DFT results

Within r²SCAN+rVV10, polar orthorhombic (Pca21) ZrO2 with Ca on 6.25% of the cation sites and compensating vacancies on 3.12% of the O sites ((111) film at 0% biaxial strain, one quasi-random Zr30Ca2O62 cell, uniform polarization reversal through the tetragonal structure) (remark: not checked against measurements; the polar phase is strongly distorted; the tetragonal structure is distorted; the reversed state isn't stable) is found to have a barrier toward the tetragonal phase of 5.1 meV per formula unit.